hydroxylated monoclinic HfO2(-111), with 2.3 terminal OH and 2.3 bridging OH per nm², band of the O-H stretch of hydrogen-bonded OH bonded to two Hf (the higher in wavenumber of 2 such; one mode per cell) at the reacting site after the step O-H* + MoO2Cl2 → O-MoO2Cl* + HCl, 1.3 nm² cell; DFT-PBEsol (remark: the product may have lower forms); average length of the bonds undergoing the stretching vibration: 0.983 angstrom
the gas-phase dissociation NbO(OMe) → Nb(OMe) + O; B2GP-PLYP-D3(BJ)//ωB97X-D3(BJ) (remark: not checked against measurements); BDE at 0 K: 7.74 eV
an adlayer of CHC on Si-terminated NiSi2(111), 1.15 nm² cell; RPBE//rev-vdW-DF2 (remark: not checked against measurements; the surface itself rearranges; lies above a mixture of thinner and denser layers in rev-vdW-DF2); mean formation energy per adsorbate at 2.6 per nm², against CH$_{4}$(g) and H$_{2}$(g): 4.20 eV; mean formation energy per adsorbate at 3.5 per nm², against CH$_{4}$(g) and H$_{2}$(g): 4.20 eV; mean formation energy per adsorbate at 9.5 per nm², against CH$_{4}$(g) and H$_{2}$(g): 4.41 eV
amorphous In-Zn mixed oxide with a molar In-to-Zn ratio of 1:5, Zn atom (bonded to 4 O at 1.93 to 2.01 Å), undefected host, quenched structure no. 2; HSE06 on r2SCAN geometries (remark: such values missed their lab check; a learned potential made the glass; the sign means little, as η is near 1); nuclear quadrupole coupling constant C_Q of ⁶⁷Zn: -15.4 MHz